In experiments on unstrained CaAl2O4 (P21/c), the refractive index is 1.643 (at 589 nm, single value). When monocalcium aluminate (P2<sub>1</sub>/m) (uniaxial [100] strain of -2.4%) is calculated with PBEsol, the lowest optical phonon frequency at Γ (imaginary shown as negative) is 159.8 cm⁻¹, the mean high-frequency relative permittivity is 3.304 and the isotropically averaged refractive index n(λ → ∞) is 1.818.
We ran PBEsol on Rb4ClBr3 (Pm-3m) and found that its lowest optical phonon frequency at Γ (imaginary shown as negative) is 32.17 cm⁻¹, its mean high-frequency relative permittivity is 2.536, its isotropically averaged refractive index n(λ → ∞) is 1.592 and its double refraction (n<sub>e</sub> − n<sub>o</sub>) is 0.000.